DFT results

cubic Fe3V (Pm-3m, cubic), uniaxial strain ∥ [111]: +0.5%
functional: r²SCAN-L
remark: doubtful
mean atomic volume: 11.8 A^3/atom

SrMgAuSi2 (I-4m2)
functional: r²SCAN+D3(BJ)-ATM
mean atomic volume: 20.2 A^3/atom

LiRh2Si (Fm-3m)
functional: MS1
mean atomic volume: 11.7 A^3/atom

monoclinic Al4GaBP6 (Cm, monoclinic)
functional: PBEsol
mean atomic volume: 18.8 A^3/atom